DFT results

a-Si3N4 with an areal density of 4.3 per nm² for NH2 and 4.3 per nm² for NH, reaction NH2* + FC6H4NH2 → C6H5FN* + NH3, surface cell area 1.16 nm², p = 10 Pa
functional: transition-state theory on HSE06-D3(BJ)//r2SCAN+rVV10
remark: not checked against measurements; its edge-sharing tetrahedra may be unusually reactive; one patch of a glass that a learned potential made; the slab has a lower form; with estimated vibrations
Arrhenius activation energy of desorption of the gaseous product (250 °C): 0.50 eV
log10 of the rate constant of desorption of the gaseous product in s⁻¹ (250 °C): 11.4

a-TiO2 (4.1 OH/nm²), reaction C4H9S* + H* → BuSH at a full inhibitor layer of butanethiol (bound by BuSH + OH* → C4H9S* + H2O; 2.7 per nm²), simulation cell cross-section 1.46 nm²
functional: transition-state theory on r2SCAN+rVV10
remark: this method missed its lab check on layers' densities and losses; one patch of a glass that a learned potential made; the reference surface relaxed to a lower form
Arrhenius activation energy of desorption of the gaseous product (250 °C): 0.89 eV
log10 of the prefactor of desorption of the gaseous product in s⁻¹ (250 °C): 17.6
log10 of the rate constant of desorption of the gaseous product in s⁻¹ (250 °C): 9.0

amorphous SiO2 with 4.1 OH per square nanometre, following O-H* + MoO2Br2 → O-MoO2Br* + HBr, reaction MoO2Br* + H2 → MoHO2* + HBr, surface cell area 1.45 nm², p = 10 Pa
functional: transition-state theory on r2SCAN+rVV10
remark: not checked against measurements; one patch of a glass that a learned potential made; the reference surface relaxed to a lower form; the slab has a lower form
Arrhenius activation energy of desorption of the gaseous product (250 °C): 0.27 eV
log10 of the prefactor of desorption of the gaseous product in s⁻¹ (250 °C): 15.1
log10 of the rate constant of desorption of the gaseous product in s⁻¹ (250 °C): 12.5

clean TiN(100) surface, reaction [CH3O]* + Ru(tmm)(CO)3 → [CH3O]Ru(tmm)(CO)2* + CO (Ru(tmm)(CO)3 = tricarbonyl(trimethylenemethane)ruthenium) at a full inhibitor layer of trimethoxy(propyl)silane (bound by Si(nPr)(OMe)3 → SiC5H13O2* + CH3O*; 1.7 per nm²), less one molecule per cell,, surface cell area 1.78 nm², p = 10 Pa
functional: transition-state theory on r2SCAN+rVV10
remark: not checked against measurements; with estimated vibrations
Arrhenius activation energy of desorption of the gaseous product (250 °C): 0.40 eV
log10 of the prefactor of desorption of the gaseous product in s⁻¹ (250 °C): 15.8
log10 of the rate constant of desorption of the gaseous product in s⁻¹ (250 °C): 11.9

a-Al2O3 (7.2 OH/nm²), reaction O-H* + AlMe2(OiPr) → O-AlMe2* + iPrOH (AlMe2(OiPr) = isopropoxodimethylaluminium) at a full inhibitor layer of (dimethylamino)trimethylsilane (bound by SiMe3(NMe2) + H* → SiC3H9* + C2H7N; 2.7 per nm²), less one molecule per cell,, surface cell area 1.11 nm², p = 10 Pa
functional: transition-state theory on r2SCAN+rVV10
remark: not checked against measurements; one patch of a glass that a learned potential made; the slab has a lower form; with estimated vibrations
Arrhenius activation energy of desorption of the gaseous product (250 °C): 0.66 eV
log10 of the prefactor of desorption of the gaseous product in s⁻¹ (250 °C): 18.1
log10 of the rate constant of desorption of the gaseous product in s⁻¹ (250 °C): 11.7
log10 of the reaction probability per collision (250 °C): 0.0

amorphous MoO3 with an OH density of 4.1 nm⁻², as a model of native Mo oxide, reaction O-H* + Ru(EtCp)2 → O-Ru(EtCp)* + EtCpH (Ru(EtCp)2 = bis(ethylcyclopentadienyl)ruthenium), surface cell area 1.46 nm², p = 10 Pa
functional: transition-state theory on HSE06-D3(BJ)//r2SCAN+rVV10
remark: not checked against measurements; one patch of a glass that a learned potential made
Arrhenius activation energy of desorption of the gaseous product (250 °C): 1.02 eV
log10 of the rate constant of desorption of the gaseous product in s⁻¹ (250 °C): 8.8

a-Ta2O5 (4.7 OH/nm²), reaction O-H* + Ru(EtCp)2 → O-Ru(EtCp)* + EtCpH (Ru(EtCp)2 = bis(ethylcyclopentadienyl)ruthenium) at a full inhibitor layer of acetylacetone (enol) (bound by Hacac + OH* → C5H7O2* + H2O; 3.1 per nm²), less one molecule per cell,, surface cell area 1.27 nm², p = 10 Pa
functional: transition-state theory on optB88-vdW//r2SCAN+rVV10
remark: not checked against measurements; one patch of a glass that a learned potential made; the slab has a lower form; with estimated vibrations
Arrhenius activation energy of desorption of the gaseous product (250 °C): 1.45 eV
log10 of the rate constant of desorption of the gaseous product in s⁻¹ (250 °C): 5.7

amorphous Si2N2O surface terminated with 1.7 NH2, 3.4 OH and 3.4 NH groups per nm², reaction O-H* + MoF6 → O-MoF5* + HF, surface cell area 1.18 nm², p = 10 Pa
functional: transition-state theory on rev-vdW-DF2//r2SCAN+rVV10
remark: not checked against measurements; its edge-sharing tetrahedra may be unusually reactive; one patch of a glass that a learned potential made; the slab has a lower form
Arrhenius activation energy of desorption of the gaseous product (250 °C): 0.46 eV
log10 of the rate constant of desorption of the gaseous product in s⁻¹ (250 °C): 11.4